Calculated properties

Crystal  Symmetry  Case  Functional  Remark  Result
gaseous TeH(NCO)  -  -  PBE0-D3(BJ)  -  Te-H distance (centre to ligand) 1.657 Å; Te-N distance (centre to ligand) 2.007 Å; intrinsic atomic orbital charge on the central Te 0.43 e; Bader charge on the central Te 0.79 e
InGaZnO4  P2/m, No. 10  F atom occupying an O lattice site neighboring a Li atom occupying a Zn lattice site, Ga and Zn ordered in rows, charge +1, spin 1/2, on the O site with 3 In and 1 Zn at a mean 2.12 Å, about Cs symmetry, nucleus: Zn with 4 O at 1.93 to 1.98 Å, 2.53 Å from the atom with the most spin  DFT-HSE06  -  quadrupole coupling eQVzz/h of ⁶⁷Zn -7.54 MHz; field-gradient asymmetry η 0.46; net spin on the atom (in its Voronoi cell) 0.009 electrons; net s spin on the atom (in its PAW sphere) -0.005 electrons; net p spin on the atom (in its PAW sphere) -0.006 electrons; net d spin on the atom (in its PAW sphere) 0.020 electrons
AlH2(N(CH3)3) adsorbed on Al-terminated γ-TiAl(110)  -  -  r2SCAN+rVV10//rev-vdW-DF2  the same calculation in rev-vdW-DF2 missed its lab check; the slab's lower magnetic state isn't used  formation energy (against Al(s), CH4(g), NH3(g) and H2(g)) 1.10 eV
monoclinic HfO2  P2_1/c, No. 14  C atom occupying an O lattice site neighboring the F interstitial, charge 0, spin 1/2, on the O site with 3 Hf at a mean 2.08 Å, about C1 symmetry, nucleus: O with 4 Hf at 2.11 to 2.26 Å, 2.95 Å from the atom with the most spin  DFT-HSE06  a lower, rearranged state exists  isotropic ¹⁷O hyperfine coupling a -11.5 MHz; axial ¹⁷O hyperfine coupling b (A∥ = a + 2b) -2.63 MHz; quadrupole coupling eQVzz/h of ¹⁷O -0.91 MHz; field-gradient asymmetry η 0.41; net spin on the atom (in its Voronoi cell) 0.023 electrons; net s spin on the atom (in its PAW sphere) 0.001 electrons
the gas-phase reaction cod → cyclo[CH2CHCHCH2CHCHCHCH] + H2  -  cod: 1,5-cyclooctadiene  optB88-vdW//PBE0-D3(BJ)  the same calculation in ωB97M-V missed its lab check on main-group barriers  activation enthalpy at 298 K (one step) 235.8 kJ/mol
nitrogen-doped HfO2, monoclinic P21/c polymorph, 9.38% anion-site substitution, 4.69% of O sites vacant as compensation  -  stress-free, Hf32O55N6 cell  r2SCAN+rVV10  -  monoclinic angle 98.7 degrees; volume per cation site 34.28 Å³
breaking of the Si-O bond in a cluster model of SiO2, Si(OH)3-OSi(OH)3, by H3PO4 with H3O⁺ participation in the aqueous phase  -  3 further explicit waters, etchant at 1 mol/L, its parts already together, associative path  B3LYP-D4/C-PCM  this method missed its lab check  Gibbs energy rise at 25 °C (between the two points that set ωB97M-V's barrier) 46.3 kJ/mol
In–As bond oxidation in In(OH)2(H2O)-AsH2 (InAs cluster model) by aqueous Cl2  -  3 further explicit waters, etchant at 1 mol/L, multistep oxidation  ωB97M-V/SMD//B3LYP-D4  this method missed its lab check; the change with temperature is unreliable; the metal has fewer neighbors than in many solids, so may react far more easily than its film; the metal may hold too few waters; ωB97M-V's barriers on metals are below measured ones  Gibbs energy barrier at 80 °C (largest rise from the reactants or any minimum reached first) 43.8 kJ/mol; log10 of the Eyring rate per bond in s⁻¹ (80 °C, 1 mol/L of etchant) 6.4
Dy-doped wurtzite GaN with Dy on 16.7% of cation sites  -  stress-free, one quasi-random Ga40Dy8N48 cell, lowest unconstrained path found for polarization reversal in 48 formula units  DFT-r2SCAN  not checked against measurements  switching barrier 87.9 meV per formula unit
gaseous AlCl2(NEt2)  -  name: dichloro(diethylamido)aluminium  B2GP-PLYP-D3(BJ)//ωB97X-D3(BJ)  not checked against measurements  adiabatic ionization energy 8.12 eV; adiabatic electron affinity 0.64 eV; anion vertical detachment energy 1.77 eV
hydroxylated tetragonal SrTiO3(001), SrO-ended, with 3.3 OH that bridge two Sr and 3.3 lattice OH per nm²  -  etch step *Sr + *OH + HCl(g) + H2O(g) → *Sr-Cl + H2O(g) + H2O(g) (HCl turning OH into H2O, with H2O as the proton's relay, with its Cl going to Sr), 1.21 nm² cell  r2SCAN+rVV10  not checked against measurements; the surface is metastable, as it has a lower form  reaction energy (from the separated reactants to the separated products) -1.12 eV
pristine TiN (100) facet  -  F atom (in C4F6; bonded to C, and to Ti of the surface; one of 2 alike) of reacted octafluorocyclobutane (split into C4F6 (on Ti) and 2 × F (on Ti)), coverage 0.86 per nm²  RPBE ΔSCF on r2SCAN+rVV10 geometries  not checked against measurements; other products may be lower  core-level F 1s binding-energy shift (relative to F bonded to C in gaseous C4F8, after adding the adsorbate-free surface's work function) -3.54 eV
wurtzite GaN  P63mc  Co on Ga's site, in its lowest form at each charge  DFT-HSE06  not checked against measurements  transition level above valence band (0/-1) 1.49 eV; pressure coefficient of the transition level's height above the valence band (0/-1) 13 meV/GPa; pressure coefficient of the transition level's depth below the conduction band (0/-1) 25 meV/GPa
a-InGaZnO (In:Ga:Zn = 1:2:1)  -  Ga atom (bonded to 4 O; 3.80 Å from the defect) at an O vacancy holding two H (charge +2; as one H on metal and a hydroxyl; the missing O was bonded to 1 In, 2 Ga and 1 Zn; nearest metals Zn at 1.8 Å, In at 2.0 Å, Ga at 2.4 Å, Ga at 2.8 Å and Ga at 3.2 Å)  LAK on r2SCAN geometries  such values missed their lab check; a learned potential made the glass; includes a lasting rearrangement of the glass  quadrupole coupling C_Q of ⁷¹Ga 10.8 MHz
a shorted capacitor of tetragonal (P4mm) PbTiO3 (001) between Pt(001) electrodes  -  25 cation planes thick, ending in TiO2, fcc Pt strained to fit the film, abrupt single-domain model, planes counted from the interface that the polarization points away from  r2SCAN+rVV10  not checked against measurements  density of states at the Fermi level in cation plane 25 0.28 per eV per cation
the gas-phase reaction GeBr4 + HF → GeFBr3 + HBr  -  -  ωB97M-V//PBE0-D3(BJ)  -  reaction enthalpy at 298 K 12.9 kJ/mol; Gibbs energy of reaction at 298 K and 1 bar 8 kJ/mol; Gibbs energy of reaction at 500 K and 1 bar 3 kJ/mol; Gibbs energy of reaction at 700 K and 1 bar -1 kJ/mol
gaseous tetrakis(ethylmethylamido)hafnium (Hf(NEtMe)4)  -  C atom (bonded to 3 H and N; one of 4 alike), isolated molecule  RPBE ΔSCF on r2SCAN+rVV10 geometries  its lab check passed, but lacked some of these elements  core-level C 1s binding energy (from the vacuum level, calibrated to one measured line) 290.65 eV; core-level C 1s binding-energy shift (relative to C bonded to 4 H in gaseous CH4) -0.20 eV
amorphous In-Ga-Zn oxide (In:Ga:Zn = 1:1:4)  -  O atom (neighbours Zn at 1.92 Å (which has 3 O), Zn at 1.98 Å (4 O), Zn at 2.02 Å (4 O), In at 2.20 Å (6 O); 3.52 Å from the defect) at an O vacancy (charge +1; the missing O was bonded to 4 Zn; nearest metals Zn at 2.0 Å, Zn at 2.1 Å, Zn at 2.2 Å, Zn at 3.2 Å and Zn at 3.3 Å)  HSE06 on r2SCAN geometries  not checked against measurements; a learned potential made the glass; this form is never the stable one in HSE06  isotropic ¹⁷O hyperfine coupling -23.9 MHz; principal ¹⁷O hyperfine value (smallest in size) -18.6 MHz; principal ¹⁷O hyperfine value (middle in size) -18.8 MHz; principal ¹⁷O hyperfine value (largest in size) -34.4 MHz
the gas-phase reaction WCl5 + cyclo[NHSiH2NHSiH2] → W(NHSiH2NHSiH2Cl)Cl4  -  second reactant: a molecular model of a silazane ring of two Si; surface modeled: silicon nitride  ωB97M-V//ωB97X-D3(BJ)  not checked against measurements; a structure keeps a stray imaginary mode; strong spin-orbit coupling is left out  activation enthalpy at 298 K (from separated reactants, doublet path) -65.7 kJ/mol
gas-phase reaction TaHCl4 → TaCl3 + HCl  -  -  ωB97M(2)//PBE0-D3(BJ)  not checked against measurements; a ground state's spin is unsure  reaction enthalpy at 298 K 236.4 kJ/mol
α-cristobalite SiO2(101) with 4.9 single silanols per nm²  -  band of the antisymmetric Hf-Cl stretch of Cl bonded to Hf (one mode per cell) at the reacting site before the step O-HfCl3* + NH3 → O-HfCl2(NH2)* + HCl (earlier: HfCl4 binds at O-H and loses Cl as HCl), 1.6 nm² cell  rev-vdW-DF2  -  mean length of the stretching bonds 2.373 Å
the aqueous equilibrium [Fe(H2O)6]²⁺ ⇌ [Fe(OH)(H2O)5]⁺ + H⁺  -  -  ωB97M-V/C-PCM//B3LYP-D4 with no outer waters and a literature proton hydration energy  the same calculation in ωB97M-V/SMD missed its lab check  pKa at 25 °C 5.1
interstitial H near the interface of SiO2 on Si(001) under 1.5% biaxial tension  -  5.5 Å into the amorphous SiO2 from interface 1, bonded to 1 O at charge +1, bonded to 1 Si at charge -1, Fermi level at the VBM of Si, against H2 molecules  HISS  one site in one model; not checked against measurements  formation energy (charge +1) 0.79 eV; formation energy (charge 0) 2.44 eV; formation energy (charge -1) 2.72 eV
the 180° domain wall on (11-20) in wurtzite CuI  -  the armchair inversion boundary  r2SCAN+rVV10  this method missed its lab check  expansion across the wall -12 pm